PBEsol on HSE06 geometries predicts that a pair made of C-site P and Si-site Ti in 4H-CSi (4H polytype, charge 0, spin 1/2, on the quasi-cubic site of C and the quasi-cubic site of Si, about Cs symmetry, nucleus: Si with 4 C at 1.83 to 1.90 Å, 3.23 Å from the atom with the most spin, mean of 2 alike) (remark: not fully relaxed; the isotropic part lacks core polarization) has a ²⁹Si Fermi contact term of -19.2 MHz and a ²⁹Si dipolar hyperfine coupling T (A∥ = a<sub>iso</sub> + 2T) of -0.88 MHz.
PBEsol on HSE06 geometries predicts that a pair made of an Au substitutional and a Se substitutional in diamond cubic Si (charge 0, spin 1/2, about Cs symmetry, nucleus: Si with 4 Si at 2.36 to 2.37 Å, 3.79 Å from the atom with the most spin, mean of 2 alike) (remark: not a gapped ground state in this method; sensitive to the k-mesh; the isotropic part lacks core polarization) has a ²⁹Si Fermi contact term of -16.4 MHz and a ²⁹Si dipolar hyperfine coupling T (A∥ = a<sub>iso</sub> + 2T) of -3.04 MHz.
DD-PBE0 on HSE06 geometries predicts that a pair made of Si-site C and Si-site Ti in beta-N<sub>4</sub>Si<sub>3</sub> in P6<sub>3</sub>/m, hexagonal (charge -1, spin 1/2, about Cs symmetry, nucleus: Si with 4 N at 1.68 to 1.76 Å, 3.01 Å from the atom with the most spin, mean of 2 alike) (remark: the isotropic part lacks core polarization) has a ²⁹Si Fermi contact term of -8.88 MHz and a ²⁹Si dipolar hyperfine coupling T (A∥ = a<sub>iso</sub> + 2T) of 0.42 MHz.